Computed values

TiCoAl (I4mm), -1.5% uniaxial strain along [001] | WC | calculated band gap: 0.0 eV
tetragonal In2CO (P-4m2) | DFT (LDA) | calculated band gap: 0.0 eV
orthorhombic Pb4SnS3Se2 (Imm2), ε_biax = -2% in the (100) plane | GW (G0W0 from HSE06) (remark: doubtful: the gap is so narrow that the bands may be crossed or inverted) | calculated band gap: 0.1 eV
tetragonal FeNi2Cu (P4/mmm) | PBEsol+DMFT | calculated band gap: 0.0 eV
rhombohedral In3P2 (R-3m) | r2SCAN+D3(BJ) | calculated band gap: 0.0 eV
cubic W3Pd (Pm-3n) | DFT-HSE06 | calculated band gap: 0.0 eV
BeHg3S4 (I-42m), -1% biaxial strain in the (001) plane | DFT-HSE06 | calculated band gap: 1.4 eV
MgZnCdHgSe4 (I-4) | DFT-HSE06 | calculated band gap: 1.7 eV
orthorhombic CdGePSb (I212121) | LC-ωPBE | calculated band gap: 4.7 eV
tetragonal NaBaAgVSe4 (I-4) | DFT-HSE06 (remark: doubtful) | calculated band gap: 0.9 eV
Ag2TeF6 (P-31m) | DFT-HSE06 | calculated band gap: 3.1 eV
monoclinic In4Al2NSbAs4 (Pm) | mBEEF | calculated band gap: 0.0 eV